crystal & space group & case & theory & remark & result \\
\hline
triclinic Tl$_4$STe & P-1, triclinic & - & GGA-PBEsol & - & V/N 31.5 Å^3/atom \\
monoclinic RbNaMgO$_2$ & C2/c, monoclinic & (001) facet, film thickness 9.3 Å & LDA & - & theoretical E$_g$ 1.67 eV \\
tetragonal Rh$_4$Ni$_3$Ge & I4/mmm, tetragonal & (100) facet, film thickness 3.8 Å & PBEsol+SOC & - & WF 5.03 eV \\
Y2CN2O2 & P63/mmc & neutral O interstitial, 42-atom cell, from the pure elements & BLYP & doubtful: it includes the strain energy of another functional's geometry & E$_f$ 1.23 eV \\
trigonal Mg$_3$Y$_3$PtCuAl & P3, trigonal & neutral Pt self-interstitial, 27-site supercell, all Δμ = 0 relative to the elemental phases & r²SCAN & - & E$_f$ -1.22 eV \\
rhombohedral ZrBrCl & R3m, rhombohedral & two-dimensional crystal, 2-layer stack & LDA & doubtful & CBM depth below vacuum 3.72 eV \\
rhombohedral Zr$_3$O & R-3c, rhombohedral & (10-10) facet, film thickness 4.8 Å & r²SCAN & - & density of electronic states g(E) within roughly 0.2 eV on either side of the Fermi level 0.815 states/eV per atom \\
Fe3Ni2Pt4 & Imm2 & - & GGA-PBEsol & - & density ρ 15.16 g/cc; average distance from each atom to its closest neighbor 2.537 Å; lattice parameter along the a axis 3.743 Å; unit cell dimension b 7.863 Å; lattice parameter c 7.928 Å; average bond length from Fe to its 12 closest atoms 2.614 Å \\
orthorhombic HfTi$_7$C$_2$N$_2$ & Pmm2, orthorhombic & neutral antisite N on the C sublattice (site 1 of 2), calculated in a cell of 36 atoms & r²SCAN+SOC & - & density of electronic states g(E) within roughly 0.4 eV on either side of the Fermi level 0.520 states/eV per atom \\
Ba2SrCl6 & P-62m & S substituting for Cl (12-fold site), 8.33% S & TASK & - & net spin magnetization integrated over the cell 1 μ_B; maximum local spin moment 0.468 μ_B \\
rhombohedral AlBN$_2$ & R3m, rhombohedral & (11-20) facet, film thickness 4.3 Å & HSE06 & - & average distance from each atom to its closest neighbor 1.566 Å; slab thickness between the outermost nuclei 3.052 Å; minimum interatomic distance 1.435 Å \\
rhombohedral Sc$_2$PAs & R-3m, rhombohedral & (11-20) facet, film thickness 3.8 Å & r²SCAN & - & surface formation energy 1.28 J m⁻² \\